First-principles data

1. amorphous ternary oxide containing indium and zinc in a mole ratio of 5 to 1, O atom (bonded to 4 In; 3.45 Å from the defect) at an O vacancy (charge +2; the missing O was bonded to 1 In and 2 Zn; nearest metals In at 2.2 Å, Zn at 2.3 Å, Zn at 2.5 Å, In at 3.2 Å and In at 3.7 Å): r2SCAN (remark: such values missed their lab check; a learned potential made the glass) ¹⁷O NMR quadrupolar coupling parameter C_Q 1.89 MHz, quadrupole asymmetry parameter η 0.86
2. amorphous ternary oxide containing indium and zinc in a mole ratio of 1 to 1, O atom (bonded to 1 In and 3 Zn; 2.40 Å from the defect) at an O vacancy (charge 0; the missing O was bonded to 2 In and 2 Zn; nearest metals In at 1.4 Å, Zn at 1.7 Å, In at 2.6 Å, Zn at 2.7 Å and Zn at 3.0 Å): LAK on r2SCAN geometries (remark: such values missed their lab check; a learned potential made the glass; it may ionize in a larger cell) ¹⁷O NMR quadrupolar coupling parameter C_Q 1.19 MHz
3. amorphous ternary oxide containing indium and gallium in a mole ratio of 1 to 1, O atom (bonded to 2 In and 2 Ga; 2.86 Å from the defect) at an O vacancy (charge 0; the missing O was bonded to 3 In and 1 Ga; nearest metals In at 1.7 Å, In at 2.0 Å, In at 2.4 Å, Ga at 2.4 Å and Ga at 3.4 Å): r2SCAN (remark: such values missed their lab check; a learned potential made the glass) ¹⁷O NMR quadrupolar coupling parameter C_Q -2.12 MHz, quadrupole asymmetry parameter η 0.86
4. amorphous ternary oxide containing gallium and zinc in a mole ratio of 2 to 1, O atom (bonded to 2 Ga and 1 Zn; to 2 Ga and 2 Zn without the defect; 2.99 Å from the defect) at an O vacancy (charge 0; the missing O was bonded to 2 Ga and 1 Zn; nearest metals Ga at 1.4 Å, Ga at 1.6 Å, Zn at 2.4 Å, Ga at 3.1 Å and Ga at 3.3 Å): HSE06 on r2SCAN geometries (remark: such values missed their lab check; a learned potential made the glass) ¹⁷O NMR quadrupolar coupling parameter C_Q 5.20 MHz
5. amorphous phase of In-Ga-Zn-O with 1:4:1 cation stoichiometry, O atom (neighbours Ga at 1.90 Å (which has 4 O), Zn at 1.92 Å (4 O), Ga at 1.95 Å (5 O), Zn at 2.40 Å (4 O); 2.44 Å from the defect) at interstitial H (charge -1; as H on metal; nearest metals Ga at 1.7 Å, Zn at 1.9 Å, Zn at 2.6 Å, Ga at 3.1 Å and Ga at 3.3 Å): r2SCAN (remark: such values missed their lab check; a learned potential made the glass; usually not the lowest form at this charge) ¹⁷O NMR quadrupolar coupling parameter C_Q 4.56 MHz, quadrupole asymmetry parameter η 0.49
6. amorphous ternary oxide containing indium and gallium in a mole ratio of 1 to 2, O atom (bonded to 2 In and 2 Ga; 3.56 Å from the defect) at an O vacancy (charge +2; the missing O was bonded to 1 In and 2 Ga; nearest metals Ga at 2.1 Å, In at 2.1 Å, Ga at 2.2 Å, Ga at 2.6 Å and Ga at 3.4 Å): HSE06 on r2SCAN geometries (remark: such values missed their lab check; a learned potential made the glass) ¹⁷O NMR quadrupolar coupling parameter C_Q 3.33 MHz
7. amorphous In-Ga-Zn oxide (In:Ga:Zn = 2:1:3), O atom (bonded to 4 Zn; 2.84 Å from the defect) at an O vacancy holding one H (charge -1; as H on metal; the missing O was bonded to 1 In and 2 Zn; nearest metals Zn at 1.2 Å, In at 1.8 Å, Zn at 2.0 Å, Zn at 3.2 Å and Zn at 3.3 Å): r2SCAN (remark: such values missed their lab check; a learned potential made the glass; it may ionize in a larger cell; metals trap two of the electrons, and in HSE06 such forms are almost never as stable as charge +1) ¹⁷O NMR quadrupolar coupling parameter C_Q 1.33 MHz, quadrupole asymmetry parameter η 0.48
8. amorphous ternary oxide containing gallium and zinc in a mole ratio of 5 to 1, O atom (bonded to 3 Ga; 3.01 Å from the defect) at an O vacancy (charge 0; the missing O was bonded to 3 Ga; nearest metals Ga at 1.5 Å, Ga at 1.7 Å, Ga at 2.4 Å, Ga at 3.1 Å and Ga at 3.4 Å): HSE06 on r2SCAN geometries (remark: such values missed their lab check; a learned potential made the glass) ¹⁷O NMR quadrupolar coupling parameter C_Q 5.60 MHz
9. amorphous phase of In-Ga-Zn-O with 5:1:6 cation stoichiometry, O atom (bonded to 4 In; to 3 In without the defect; 3.64 Å from the defect) at interstitial H (charge +1; as a hydroxyl; nearest metals In at 2.6 Å, In at 2.7 Å, In at 2.7 Å, Zn at 2.9 Å and Ga at 2.9 Å): LAK on r2SCAN geometries (remark: such values missed their lab check; a learned potential made the glass; includes a lasting rearrangement of the glass; the sign means little, as η is near 1) ¹⁷O NMR quadrupolar coupling parameter C_Q -2.38 MHz
10. amorphous phase of In-Ga-Zn-O with 1:2:1 cation stoichiometry, O atom (bonded to 2 Ga and 2 Zn at 1.84 to 2.09 Å), pristine, quenched model 5: HSE06 on r2SCAN geometries (remark: such values missed their lab check; a learned potential made the glass) ¹⁷O NMR quadrupolar coupling parameter C_Q -2.72 MHz
11. amorphous In-Zn oxide (In:Zn = 2:1), O atom (bonded to 2 In and 1 Zn at 1.94 to 2.10 Å), defect-free, quenched sample 3: r2SCAN (remark: such values missed their lab check; a learned potential made the glass) ¹⁷O NMR quadrupolar coupling parameter C_Q 5.10 MHz, quadrupole asymmetry parameter η 0.42
12. amorphous InGaZnO4 (cooled at 3 K/ps), O atom (bonded to 2 Ga and 1 Zn; 2.33 Å from the defect) at an O vacancy with one H 4.4 Å away (charge +1; as H on metal; the missing O was bonded to 2 Ga and 1 Zn; the metals nearest to the vacant site are Ga at 1.8 Å, Ga at 2.0 Å, Zn at 2.7 Å, Zn at 2.9 Å and Zn at 3.2 Å): r2SCAN (remark: such values missed their lab check; a learned potential made the glass; the sign means little, as η is near 1) ¹⁷O NMR quadrupolar coupling parameter C_Q 5.45 MHz, quadrupole asymmetry parameter η 0.96
13. glassy Ga2O3, O atom (bonded to 3 Ga; 3.69 Å from the defect) at an O vacancy holding one H (charge -1; as H on metal; the missing O was bonded to 3 Ga; nearest metals Ga at 1.9 Å, Ga at 1.9 Å, Ga at 2.0 Å, Ga at 2.6 Å and Ga at 3.2 Å): LAK on r2SCAN geometries (remark: such values missed their lab check; a learned potential made the glass; metals trap two of the electrons) ¹⁷O NMR quadrupolar coupling parameter C_Q 4.60 MHz
14. amorphous Ga-Zn oxide (Ga:Zn = 1:2), O atom (bonded to 2 Ga and 1 Zn at 1.86 to 1.96 Å) (the higher in coupling of 2 such), defect-free, quenched sample 5: HSE06 on r2SCAN geometries (remark: such values missed their lab check; a learned potential made the glass; the sign means little, as η is near 1) ¹⁷O NMR quadrupolar coupling parameter C_Q 5.44 MHz
15. amorphous phase of In-Ga-Zn-O with 2:3:1 cation stoichiometry, O atom (bonded to 2 In and 1 Ga; 2.93 Å from the defect) at an O vacancy holding two H (charge 0; as two H on metals; the missing O was bonded to 1 In and 2 Ga; nearest metals Ga at 2.0 Å, In at 2.1 Å, Ga at 2.5 Å, In at 3.0 Å and Ga at 3.4 Å): HSE06 on r2SCAN geometries (remark: such values missed their lab check; a learned potential made the glass) ¹⁷O NMR quadrupolar coupling parameter C_Q 5.15 MHz
16. amorphous ternary oxide containing indium and gallium in a mole ratio of 1 to 5, O atom (bonded to 2 In and 2 Ga; 2.96 Å from the defect) at interstitial H (charge +1; as a hydroxyl; nearest metals Ga at 2.3 Å, In at 2.6 Å, Ga at 2.7 Å, In at 2.9 Å and In at 2.9 Å): HSE06 on r2SCAN geometries (remark: such values missed their lab check; a learned potential made the glass) ¹⁷O NMR quadrupolar coupling parameter C_Q -4.46 MHz
17. amorphous phase of In-Ga-Zn-O with 5:1:3 cation stoichiometry, O atom (bonded to 1 In and 2 Ga at 1.86 to 2.18 Å), pristine, quenched model 6: HSE06 on r2SCAN geometries (remark: such values missed their lab check; a learned potential made the glass; the sign means little, as η is near 1) ¹⁷O NMR quadrupolar coupling parameter C_Q -4.93 MHz
18. amorphous ternary oxide containing gallium and zinc in a mole ratio of 1 to 5, O atom (bonded to 1 Ga and 2 Zn; 2.70 Å from the defect) at an O vacancy with one H 2.3 Å away (charge -1; as H on metal; the missing O was bonded to 1 Ga and 3 Zn; the metals nearest to the vacant site are Zn at 1.3 Å, Ga at 1.5 Å, Zn at 2.0 Å, Zn at 2.4 Å and Zn at 3.5 Å): HSE06 on r2SCAN geometries (remark: such values missed their lab check; a learned potential made the glass; metals trap two of the electrons, and in HSE06 such forms are almost never as stable as charge +1) ¹⁷O NMR quadrupolar coupling parameter C_Q 5.20 MHz
19. amorphous In-Ga-Zn oxide (In:Ga:Zn = 3:2:1), O atom (bonded to 1 In, 1 Ga and 1 Zn; 2.79 Å from the defect) at an O vacancy (charge 0; the missing O was bonded to 1 Ga and 3 Zn; nearest metals Zn at 1.6 Å, Ga at 1.7 Å, Zn at 2.3 Å, Zn at 2.5 Å and In at 3.2 Å): r2SCAN (remark: such values missed their lab check; a learned potential made the glass) ¹⁷O NMR quadrupolar coupling parameter C_Q 3.93 MHz, quadrupole asymmetry parameter η 0.42
20. amorphous phase of In-Ga-Zn-O with 3:1:1 cation stoichiometry, O atom (neighbours In at 2.08 Å (which has 5 O), In at 2.22 Å (6 O), In at 2.44 Å (5 O), In at 2.52 Å (5 O); 3.9 Å from the defect) at an O vacancy holding two H (charge 0; as two H on metals; the missing O was bonded to 3 In and 1 Zn; nearest metals In at 2.1 Å, In at 2.1 Å, Zn at 2.3 Å, In at 2.5 Å and Zn at 2.9 Å): HSE06 on r2SCAN geometries (remark: such values missed their lab check; a learned potential made the glass) ¹⁷O NMR quadrupolar coupling parameter C_Q -3.65 MHz, quadrupole asymmetry parameter η 0.53
21. amorphous phase of In-Ga-Zn-O with 4:1:1 cation stoichiometry, O atom (bonded to 2 In and 1 Ga; 3.01 Å from the defect) at an O vacancy with one H 4.0 Å away (charge -1; as H on metal; the missing O was bonded to 4 In; the metals nearest to the vacant site are In at 1.7 Å, In at 1.9 Å, In at 2.0 Å, Zn at 3.7 Å and Ga at 3.8 Å): HSE06 on r2SCAN geometries (remark: such values missed their lab check; a learned potential made the glass; metals trap two of the electrons, and in HSE06 such forms are almost never as stable as charge +1) ¹⁷O NMR quadrupolar coupling parameter C_Q 5.42 MHz
22. amorphous In-Ga oxide (In:Ga = 2:1), O atom (bonded to 2 In and 1 Ga at 1.88 to 2.13 Å), defect-free, quenched sample 8: r2SCAN (remark: such values missed their lab check; a learned potential made the glass) ¹⁷O NMR quadrupolar coupling parameter C_Q -3.42 MHz, quadrupole asymmetry parameter η 0.87
23. amorphous ternary oxide containing indium and zinc in a mole ratio of 1 to 2, O atom (bonded to 1 In and 3 Zn at 1.92 to 2.10 Å), pristine, quenched model 5: HSE06 on r2SCAN geometries (remark: such values missed their lab check; a learned potential made the glass) ¹⁷O NMR quadrupolar coupling parameter C_Q -2.83 MHz
24. amorphous ternary oxide containing indium and gallium in a mole ratio of 3 to 1, O atom (bonded to 3 In and 1 Ga; 3.03 Å from the defect) at an O vacancy (charge 0; the missing O was bonded to 4 In; nearest metals In at 1.7 Å, In at 2.3 Å, In at 2.6 Å, In at 2.7 Å and Ga at 2.9 Å): LAK on r2SCAN geometries (remark: such values missed their lab check; a learned potential made the glass; it may ionize in a larger cell) ¹⁷O NMR quadrupolar coupling parameter C_Q 1.77 MHz